We ran PBEsol on ordered Ta₀.₅Nb₀.₅Te₄ (P422) and found that its average volume per atom is 28 Å³ per atom.
When HgAg₂Sr (Cmcm) is calculated with PBE, the average volume per atom is 25 Å³ per atom.